Simulation summary

Ta3Co4B7 (Cmcm) was studied in r²SCAN, where its saturation magnetization equals 0.10 T and its spin polarization at E_F equals -4 %. Within r²SCAN, NiPd4 (R-3m) is found to have a saturation magnetization of 0.38 T and a spin polarization at E_F of -60 %. La2Ni3IrGe4 (P-4m2) was studied in r²SCAN, where its saturation magnetization equals 0.038 T and its spin polarization at E_F equals 12 %. Within r2SCAN+U, Tl2MoF6 (P-3m1) is found to have a saturation magnetization of 0.16 T. Within r2SCAN+U, CsCaTiF6 (C2/m) is found to have a saturation magnetization of 0.071 T. Within r²SCAN, Y12Co6Ge (Im-3) is found to have a saturation magnetization of 0.013 T and a spin polarization at E_F of 5 %. Within r2SCAN+U+rVV10, Ag3MnI2Cl6 (C2/m) is found to have a saturation magnetization of 0.11 T and a spin polarization at E_F of 25 %. La2PuS3 (P-3m1) was studied in r²SCAN, where its saturation magnetization equals 0.44 T and its spin polarization at E_F equals 17 %. Cr3PdP4 (Pm) was studied in r²SCAN, where its saturation magnetization equals 0.31 T and its spin polarization at E_F equals 16 %. Within r²SCAN, Ta3Fe2Ru (P4/mmm) is found to have a saturation magnetization of 0.34 T and a spin polarization at E_F of 60 %. AgOsOCl4 (P-1) was studied in r2SCAN+rVV10, where its saturation magnetization equals 0.045 T and its spin polarization at E_F equals -23 %. Ba3LaRh2O9 (P-3m1) was studied in r²SCAN, where its saturation magnetization equals 0.16 T and its spin polarization at E_F equals -100 %. La4Cd3In (R-3m) was studied in r²SCAN, where its saturation magnetization equals 0.091 T and its spin polarization at E_F equals 20 %. MgAl2(PO4)3 (Cc) was studied in r²SCAN, where its saturation magnetization equals 0.031 T and its spin polarization at E_F equals -95 %. Within r2SCAN+U, Co3Ti3Te2O16 (Cm) is found to have a saturation magnetization of 0.13 T. Within r²SCAN, Cr3RhS6 (R-3) is found to have a saturation magnetization of 0.20 T. Within r2SCAN+U, Sr2CoPtO6 (P21/c) is found to have a saturation magnetization of 0.48 T and a spin polarization at E_F of -99 %. Within r2SCAN+U+rVV10, CsCaTiCl6 (C2) is found to have a saturation magnetization of 0.039 T. Within r²SCAN, Fe6Ga (R-3m) is found to have a saturation magnetization of 2.13 T and a spin polarization at E_F of -22 %. Within r²SCAN, NbMnB (Pmma) is found to have a saturation magnetization of 0.38 T and a spin polarization at E_F of -31 %. Within r2SCAN+U, Ba2GdNpO6 (Fm-3m) is found to have a saturation magnetization of 0.62 T. Within r2SCAN+U, Tl2W3MoO12 (C2/m) is found to have a saturation magnetization of 0.085 T. CsCu2TcCl8 (C2/m) was studied in r2SCAN+U+rVV10, where its saturation magnetization equals 0.076 T. Y2CuN (Cmcm) was studied in r²SCAN, where its saturation magnetization equals 0.046 T and its spin polarization at E_F equals -47 %. Pu3Ga (Pm-3m) was studied in r²SCAN, where its saturation magnetization equals 2.08 T and its spin polarization at E_F equals 23 %. Na3Ba(NO3)4 (R32) was studied in r²SCAN, where its saturation magnetization equals 0.043 T and its spin polarization at E_F equals 100 %. Within r2SCAN+U, In5Np2Cl12 (C2/m) is found to have a saturation magnetization of 0.15 T. CH3EuO7S (P43) was studied in r2SCAN+rVV10, where its saturation magnetization equals 0.51 T. Y2Ta2GeSi (P4mm) was studied in r²SCAN, where its saturation magnetization equals 0.12 T and its spin polarization at E_F equals 26 %. Within r²SCAN, Eu2GdOsO6 (R-3) is found to have a saturation magnetization of 1.52 T. Tl2Cu2PaS4 (C2/m) was studied in r²SCAN, where its saturation magnetization equals 0.056 T and its spin polarization at E_F equals 78 %. Within r2SCAN+rVV10, AlV2Te4 (Fd-3m) is found to have a saturation magnetization of 0.31 T and a spin polarization at E_F of 100 %.